First-principles data

1. layered hexagonal (held flat) Zn0.67Mg0.33O with uncompensated vacancies on 4.17% of the O sites, stress-free, one quasi-random Zn32Mg16O46 cell: r2SCAN+rVV10 (remark: not checked against measurements) a-axis length 3.416 angstrom, c-axis lattice parameter 4.341 angstrom
2. Co (Fm-3m, No. 225), N_i center, 108-site supercell: r²SCAN Bader charge on N -1.22 e, shortest N-Co interatomic distance 1.87 angstrom, number of atoms in the first coordination shell around N 6, relaxation volume ΔV_rel 6.6 Å3, isotropic part of the elastic dipole tensor 8.6 eV
3. alpha-quartz SiO2 (P3221), Hf on Si's site next to interstitial Cu, in its lowest form at each charge: r²SCAN (remark: not checked against measurements) relaxation volume at charge +1, Fermi level at the top of the valence band 26.9 Å3, relaxation volume of the defect with charge +1, electron chemical potential at the CBM 41.8 Å3, ∂E^f/∂ε_biax, (001) plane, tensile ε > 0, q = +1, EF = VBM -121 meV/%, rate of change of the formation energy with uniaxial-stress tensile strain along [100], q = +1, Fermi energy at the valence band edge, lowest value over orientations -80 meV/%, strain coefficient of the formation energy (tension positive) for uniaxial loading along [100] with free lateral relaxation, most positive over orientations, charge +1, Fermi level at EV 10 meV/%
4. wurtzite AlN with C and O substituting for 2.08% and 2.08% of the anions, respectively, stress-free, Al48CN46O cell, lowest unconstrained path found for polarization reversal in 48 formula units: HSE06 on r2SCAN+rVV10 geometries (remark: not checked against measurements) energy barrier for polarization reversal 77.1 meV per formula unit
5. gaseous AlCl2(OEt), name: dichloro(ethoxo)aluminium: binary-encounter-Bethe (BEB) theory on Hartree-Fock orbitals with an ωB97M-V threshold (remark: not checked against measurements) k_ion (Maxwellian electrons, kBT = 2 eV) 1.7e-16 m³/s, k_ion (Maxwellian electrons, kBT = 3 eV) 1.9e-15 m³/s
6. zinc-blende GaP (F-43m, No. 216), Pd_Ga center, charge 0, spin 3/2, about Td symmetry, nucleus: Ga with 4 P at 2.36 Å, 6.67 Å from the atom with the most spin, mean of 12 alike: HSE (remark: the ground state is unsure; the isotropic part lacks core polarization) smallest-magnitude principal value of the ⁶⁹Ga hyperfine tensor -2.24 MHz, ⁶⁹Ga A-tensor eigenvalue of intermediate magnitude -2.40 MHz, principal value of A(⁶⁹Ga) with the greatest magnitude -2.57 MHz
7. GaAl3P4 (P-43m), B on Ga's site, an ordered alloy, in the growth that favours it most, with chemical potentials relative to the elements of -0.26 eV for B and -0.35 eV for Ga: r2SCAN with HSE06 band edges (remark: not checked against measurements) formation energy at the VBM for charge state 0 1.45 eV, formation energy with the Fermi level at midgap 1.45 eV
8. stibnite Sb2S3 (Pnma), interstitial Ag: DD-RSH-CAM (remark: a lower state may be missing; a further charge may be stable; this method missed its lab check) highest thermodynamically stable charge state 3 e, minimum stable charge state -1 e